formula; space group; case; theory; remark; result
cubic Y2O3; Ia-3; Ca on Y's site next to Zr on Y's site; HSE06; -; "binding energy of the complex (Ca_Y× + Zr_Y• → (Ca_Y-Zr_Y)•, positive means attraction) 0.17 eV; binding energy of the complex (Ca_Y′ + Zr_Y• → (Ca_Y-Zr_Y)×, positive means attraction) 0.37 eV; binding energy of the complex (Ca_Y′ + Zr_Y× → (Ca_Y-Zr_Y)′, positive means attraction) 0.07 eV; binding energy of the complex (Ca_Y′ + Zr_Y′ → (Ca_Y-Zr_Y)′′, positive means attraction) -0.18 eV"
orthorhombic HoFeO3; -; (121) surface, terminated by O over 2 O, O and O, from the bulk band edges; r2SCAN+U; 4f levels left out; valence band maximum below the vacuum level 6.61 eV